## NiCaGe (Pnma, no. 62)
r²SCAN results
mass per unit volume: 4.79 g cm⁻³
cohesive energy: 4.11 eV/atom
total DOS at the Fermi energy: 0.46 per eV per atom

## Fe2Mn2GeP (P-6, no. 174)
r²SCAN results
mass per unit volume: 7.42 g cm⁻³
cohesive energy: 4.21 eV/atom
total DOS at the Fermi energy: 0.31 per eV per atom

## MnCuKF6 (I4/mmm, no. 139)
r²SCAN+U results
mass per unit volume: 3.60 g cm⁻³
energy relative to the most stable decomposition products: 39 meV atom⁻¹
total DOS at the Fermi energy: 0.14 per eV per atom

## ordered W0.25Mo0.75O3 (Cm, no. 8)
r²SCAN results
mass per unit volume: 5.31 g cm⁻³
energy relative to the most stable decomposition products: 43 meV atom⁻¹
cohesive energy: 5.77 eV/atom

## Cu3TlBr4 (I-42m, no. 121)
r²SCAN+rVV10 results
mass per unit volume: 5.96 g cm⁻³
cohesive energy: 2.98 eV/atom

## Al2EuH8 (I-4, no. 82)
r²SCAN results
mass per unit volume: 2.55 g cm⁻³
energy relative to the most stable decomposition products: 53 meV atom⁻¹
cohesive energy: 2.78 eV/atom

## LuKO2 (R-3m, no. 166)
r²SCAN+rVV10 results
mass per unit volume: 6.81 g cm⁻³
energy relative to the most stable decomposition products: -173 meV atom⁻¹
cohesive energy: 5.88 eV/atom

## CrBe2F6 (P-1, no. 2)
r²SCAN results
mass per unit volume: 2.57 g cm⁻³
energy relative to the most stable decomposition products: 40 meV atom⁻¹
cohesive energy: 5.03 eV/atom